wurtzite aluminum nitride, zirconium-on-aluminum substitution, charge 0, spin 1/2, about Cs symmetry, nucleus: Al with 4 N at 1.85 to 1.90 Å, 3.25 Å from the atom with the most spin, mean of 2 alike by DD-PBE0 on HSE06 geometries (remark: the isotropic part lacks core polarization) -> ²⁷Al Fermi contact coupling A_iso 5.35 MHz, ²⁷Al dipolar hyperfine coupling b (A_∥ = a_iso + 2b) 0.73 MHz
α-aluminum oxide [R3̄c, No. 167], calcium–lanthanum complex (Ca_Al–La_Al), charge 0, spin 1/2, about C1 symmetry, nucleus: Al with 6 O at 1.80 to 1.99 Å, 1.96 Å from the atom with the most spin by r2SCAN on HSE06 geometries (remark: the isotropic part lacks core polarization) -> ²⁷Al Fermi contact coupling A_iso -13.5 MHz, ²⁷Al dipolar hyperfine coupling b (A_∥ = a_iso + 2b) 0.56 MHz
hafnon (hafnium silicate), aluminum–hydrogen complex (Al_Si–Hᵢ), charge +1, spin 1/2, about C1 symmetry, nucleus: Al with 4 O at 1.68 to 1.81 Å, part of the defect, 1.81 Å from the atom with the most spin by r2SCAN on HSE06 geometries (remark: the isotropic part lacks core polarization) -> ²⁷Al Fermi contact coupling A_iso -20.2 MHz, ²⁷Al dipolar hyperfine coupling b (A_∥ = a_iso + 2b) 1.15 MHz
β-Ga2O3 [C2/m], Al on Ga's site next to Fe on Ga's site, charge +1, spin 2, on the Ga site with 6 O at a mean 2.00 Å and the Ga site with 6 O at a mean 2.00 Å, about C1 symmetry, nucleus: Al with 6 O at 1.87 to 1.99 Å, part of the defect, 3.07 Å from the atom with the most spin by PBEsol on HSE06 geometries (remark: the ground state is unsure; the isotropic part lacks core polarization) -> ²⁷Al Fermi contact coupling A_iso 1.83 MHz, ²⁷Al dipolar hyperfine coupling b (A_∥ = a_iso + 2b) 0.79 MHz